Computed values

Within hybrid DFT (HSE06), an isolated sheet of platinum disulfide (Pbca, #61) (1 layer thick) is found to have a computed smallest valence-to-conduction band gap at the same k-point of 3.044 eV.

A neutral missing Ta atom (V$_{\mathrm{Ta}}$) in TaWMo$_3$N$_5$ (P3m1, #156) (40-atom host supercell, chemical potentials taken from the elemental phases) was studied in DFT (r2SCAN), where its formation energy E$_f$ equals 1.57 eV.

A neutral missing Zr atom (V$_{\mathrm{Zr}}$) in ScZr$_2$Zn$_3$ (P4/mmm, #123) (24 atoms per supercell) was studied in DFT (PBEsol) (remark: doubtful: this method may have relaxed the cell to another structure than the given one), where its density of states N(E) averaged over approximately E$_F$ ± 0.4 eV equals 0.886 states/eV per atom.

A S-on-O substitution (S$_{\mathrm{O}}$) (site 2 of 2) in Y$_3$ScO$_6$ (R-3, #148) (site fraction 1/24) was studied in evGW0@r2SCAN, where its computed maximum gap around the Fermi energy equals 6.062 eV and its computed energy gap between occupied and unoccupied states equals 6.062 eV.

Within HSE06+D3(BJ), a Br-on-S substitution (Br$_{\mathrm{S}}$) (site 1 of 4) in ZrTeS$_4$ (Pmn2$_1$, #31) (site fraction 1/16) (remark: doubtful: it includes the strain energy of another functional's geometry) is found to have a substitutional energy of 0.55 eV.

Within r2SCAN+D3(BJ), a neutral missing Al atom (V$_{\mathrm{Al}}$) (site 2 of 4) in Ga$_4$Al$_4$Se$_7$S (P3m1, #156) (48 atoms per supercell) (remark: doubtful: the moment doesn't fit the electron count, so bands are partly filled on this k-mesh) is found to have a M$_{tot}$ per cell of 0.625 Bohr magnetons and a largest local spin magnetic moment μ$_{spin}$ of 0.040 Bohr magnetons.

MgAg3ZnGa (P21/m) was studied in DFT (PBEsol) (remark: without LO-TO splitting), where its highest-frequency Γ mode without LO–TO splitting equals 247 cm⁻¹.

Within DFT (r2SCAN), the (0001) surface of Fe2Co2Ge (R-3m) (12.4 Å film) is found to have a density of states N(E) averaged over approximately E$_F$ ± 0.2 eV of 0.425 states/eV per atom, a spin polarization ratio near the Fermi energy of -19.86 % and a largest local spin magnetic moment μ$_{spin}$ of 3.150 Bohr magnetons.

Within DFT (LDA), a S-on-Te substitution (S$_{\mathrm{Te}}$) in Hf$_3$TiSe$_6$Te$_2$ (P2/m, #10) (site fraction 1/4) (remark: doubtful: the cells may differ in a second way, such as a distortion that only some of them made, so their differences needn't come from the stated change) is found to have a density of states N(E) averaged over approximately E$_F$ ± 0.4 eV of 0.274 states/eV per atom.

Within r2SCAN+SOC, IrPd$_3$As$_8$ (R-3, #148) is found to have a computed electronic band gap of 0.00 eV.

Within hybrid DFT (HSE06), the (100) surface of CeRuSi3 (I4mm) (6.2 Å film) (remark: doubtful: it includes the strain energy of another functional's geometry) is found to have a surface energy γ of 1.61 J m⁻².

Within HSE06+D3(BJ), a neutral missing S atom (V$_{\mathrm{S}}$) (site 5 of 8) in TaWMo$_2$S$_8$ (Pm, #6) (24-atom host supercell, chemical potentials taken from the elemental phases) (remark: doubtful: it includes the strain energy of another functional's geometry) is found to have a formation energy E$_f$ of 4.15 eV.

CsNa$_2$TaSe$_2$S$_2$ (Fmm2, #42) was studied in DFT (r2SCAN), where its volume per atom equals 30.9 Å3/atom.

Within v2-sregTM, a P-on-N substitution (P$_{\mathrm{N}}$) (site 1 of 6) in Hf$_3$Zr$_2$TaN$_6$ (P3m1, #156) (16.7% P-doped) is found to have a density of states N(E) averaged over approximately E$_F$ ± 0.4 eV of 0.317 states/eV per atom.

A Si-on-Ga substitution (Si$_{\mathrm{Ga}}$) in Y$_3$GaO (Cmcm, #63) (site fraction 1/6) was studied in DFT (PBEsol), where its substitutional energy equals -0.33 eV.

Within optB88-vdW, a Co-on-Mo substitution (Co$_{\mathrm{Mo}}$) in D019 MoIr$_3$ (25% Co-doped) is found to have a density of states N(E) averaged over approximately E$_F$ ± 0.4 eV of 0.804 states/eV per atom, a spin polarization ratio near the Fermi energy of -3.19 %, a M$_{tot}$ per cell of 3.287 Bohr magnetons and a largest local spin magnetic moment μ$_{spin}$ of 1.855 Bohr magnetons.